Simulation summary

B1 In2 La1 Rh2 in No. 123 by PBEsol => volume per atom 18 A^3/atom